Simulation summary

When Sr3Ga3TaSi2O14 (P321) is measured, the static permittivity is 13.1 (Ca3Ga2Ge4O14 type, single crystal, in the basal plane). With r²SCAN, we obtain for langasite-type Sr3Ga3TaSi2O14 a static relative permittivity of 13.5.
Experimentally, PbMoO4 (I41/a) has a static permittivity of 40.6 (tetragonal, along c). With GGA-PBE, we obtain for wulfenite (PbMoO4) a static relative permittivity of 37.7.